Calculated properties

Cu2Pt3W(1 0 1) surface (space group No. 123), 8.0 Å film
functional: PET-OMat-S (machine-learned potential)
surface energy: 1.98 J m⁻²

RhZrAs(0 1 0) surface (space group No. 62), 7.8 Å film
functional: PBEsol
surface energy: 2.19 J m⁻²

CuRuCaSrO6 (space group No. 146)
functional: PBEsol+SOC
total magnetic moment per atom: 0.10 μ_B/atom

Sb2O3 (space group No. 14)
functional: PBEsol
density: 6.006 g/cm^3
average distance from each atom to its closest neighbor: 2.029 Å
a-axis length: 5.532 Å
lattice parameter b: 8.640 Å
c: 7.361 Å
lattice angle β of the conventional cell: 113.6 degrees
observed: Sb2O3 (phase not stated): density 5670 kg/m³ (293 K)

Hg3STe2 (space group Imm2), (010) surface, 13.4 Å film
functional: r2SCAN
surface energy: 0.13 J m⁻²

SnGe5Si2 (space group No. 38), C-for-Si substitution, 1 in 8
functional: optB88-vdW
remark: doubtful: it includes the strain energy of another functional's geometry
substitution energy: 2.21 eV

ScZn2BiO6 (space group R3), Cu substituting for Zn (site 2 of 2), 1 in 8
functional: HSE06
calculated energy separation between the highest filled and lowest empty states: 2.205 eV
net spin magnetic moment per cell: 1 Bohr magnetons
largest single-site spin moment (m_max): 0.792 Bohr magnetons

ZnCo3 (space group No. 123)
functional: PBEsol+SOC
total magnetic moment per atom: 1.11 μ_B/atom

InLiSi2O6(0 0 1) surface (space group No. 15), 5.1 Å film
functional: HSE06
calculated lowest direct bandgap: 2.928 eV

Pd8Si2P(1 1 0) surface (space group No. 12), 3.9 Å film
functional: PBEsol
mean density of states in a window of roughly ±0.2 eV centred on EF: 0.519 states/eV per atom

TiS (space group No. 187), W-for-Ti substitution, 1 in 18
functional: PBEsol
substitution energy: 2.72 eV

WTaN(1 0 0) surface (space group No. 129), 9.2 Å film
functional: HSE12s
workfunction: 3.79 eV